- NdLuSc₂O₆ (P2₁/m): r2SCAN density ρ 6.73 g cm⁻³, energy relative to competing phases 34 meV/atom